DFT results

Q: What does DFT (r2SCAN) give for V2Fe3Si [P63/mmc, hexagonal]?
A: The electrons per atom (filled shells, V 3d) is 3.9, the band centre from the Fermi level (filled shells, V 3d) is -1.91 eV, the electrons per atom (filled shells, Fe 3d) is 6.8, the band centre from the Fermi level (filled shells, Fe 3d) is -2.79 eV, the electrons per atom (filled shells, Si 3p) is 3.3 and the band centre from the Fermi level (filled shells, Si 3p) is -4.38 eV.

Task: estimate the DFT (r2SCAN) result for WRuB [C2/m].
Answer: elastic constant (C44) 163 GPa, elastic constant (C55) 152 GPa, elastic constant (C66) 210 GPa, elastic constant (C15) 27.8 GPa, elastic constant (C25) 18.9 GPa and elastic constant (C35) -62.6 GPa

Q: What does DFT (r2SCAN) give for Fe4NiPt5 [P4/mmm, tetragonal]?
A: The mean Bader basin volume (Fe) is 10.0 Å³, the mean Bader basin volume (Ni) is 10.2 Å³ and the mean Bader basin volume (Pt) is 17.4 Å³.

Task: estimate the r2SCAN+rVV10 result for Rb2CeErSe4 [P2/m, monoclinic].
Answer: net moment without the 4f moments of Er 0.00 μB per formula unit

Task: estimate the r2SCAN+SOC result for RbK2RhH6 [Fm-3m, cubic].
Answer: valence split off energy 0.21 eV, valence spin splitting 0.00 meV, valence spin splitting coefficient α 0.00 eV Å, conduction spin splitting 0.00 meV and conduction spin splitting coefficient α 0.00 eV Å

Task: estimate the DFT (r2SCAN) result for Cs2KPaF8 [I-4m2, tetragonal].
Answer: calculated least direct gap 5.07 eV and calculated band gap with spin-orbit coupling 4.83 eV

Q: What does r2SCAN+U give for Ni2PdNpO8 [Cmmm]?
A: The formation energy is -1.43 eV per atom.

Q: What does DFT (r2SCAN) give for Zr5Fe4Ag [P4/mmm]?
A: The log moment slope with log volume is 2.62 and the hydrostatic bulk modulus is 119 GPa.

Task: estimate the DFT (r2SCAN) result for Ta3AsSe3 [P63/m].
Answer: quadrupole coupling size (As) 3.42 MHz, highest NQR line (As) 1.71 MHz, field gradient Vzz (Se) 3.66 ×10²¹ V/m² and field gradient's asymmetry (Se) 0.04

Task: estimate the hybrid DFT (HSE06) result for Cs2Li2B2P4O15 [P-1, triclinic].
Answer: calculated band gap 7.35 eV

Q: What does DFT (r2SCAN) give for SrMgNi8Sn4 [I422, tetragonal]?
A: The field gradient Vzz (Sr) is 10.5 ×10²¹ V/m², the field gradient's asymmetry (Sr) is 0.00, the quadrupole coupling size (Sr) is 77.6 MHz, the highest NQR line (Sr) is 12.9 MHz, the field gradient Vzz (Mg) is 2.42 ×10²¹ V/m² and the field gradient's asymmetry (Mg) is 0.00.

Task: estimate the DFT (r2SCAN) result for Pd3Au4Zn2 [Immm].
Answer: mean Bader charge (Pd) -0.15 e, mean Bader charge (Au) -0.16 e and mean Bader charge (Zn) 0.54 e